Computed values

We ran RPBE on Sb migration along the Σ5 (310)[001] symmetric tilt grain boundary in fcc Rh (remark: the same calculation in r2SCAN missed its lab check) and found that its energy of the substitutional Sb above the most stable state of Sb there is 0.00 eV, its energy of the pair of substitutional Sb and a vacancy on Rh sites above the most stable state of Sb there is 0.71 eV and its energy of the Sb interstitial or interstitialcy above the most stable state of Sb there is 1.00 eV.
We ran r2SCAN on an O atom (bonded to 2 Ga and 1 Zn; 3.35 Å from the defect) at interstitial H (charge -1; as H on metal; nearest metals Zn at 1.7 Å, Zn at 1.7 Å, Zn at 2.8 Å, Zn at 3.1 Å and Ga at 3.2 Å) in gallium zinc oxide (amorphous, 1 Ga per 1 Zn) (remark: not checked against measurements; a learned potential made the glass; usually not the lowest form at this charge; without the cell's charged background, about 0.2 eV higher per unit of positive charge; with the core hole its sign may differ) and found that its initial-state O 1s binding-energy shift (relative to its element's mean in the defect-free film) is -0.45 eV and its initial-state O 1s binding-energy shift (relative to the same atom without the defect) is -0.25 eV.